Simulation summary

DFT-HSE06 run on A-type La2O3, nitrogen–fluorine complex (N_O–F_O), charge -1, spin 1/2, on the O site with 6 La at a mean 2.73 Å and the O site with 4 La at a mean 2.39 Å, about Cs symmetry, nucleus: La with 7 O at 2.36 to 2.90 Å, with the most spin, mean of 2 alike (remark: hardly checked against measurements for such a metal; this charge is never the stable one; the defect's images may have set the spin's place; the orbital term is left out, and may be large; the isotropic part lacks core polarization) finished: lanthanum-139 principal hyperfine constant closest to zero = -3.05 MHz, lanthanum-139 principal hyperfine constant A2 (second largest in magnitude) = -5.60 MHz, largest-magnitude principal value of the ¹³⁹La hyperfine tensor = 13.6 MHz
DFT-HSE06 run on monoclinic HfO2 in P21/c, La on Hf's site next to W on Hf's site, charge -2, spin 3/2, about C1 symmetry, nucleus: La with 7 O at 2.24 to 2.48 Å, part of the defect, 3.83 Å from the atom with the most spin (remark: hardly checked against measurements for such a metal; the isotropic part lacks core polarization) finished: lanthanum-139 principal hyperfine constant closest to zero = 2.67 MHz, lanthanum-139 principal hyperfine constant A2 (second largest in magnitude) = 3.56 MHz, largest-magnitude principal value of the ¹³⁹La hyperfine tensor = 4.15 MHz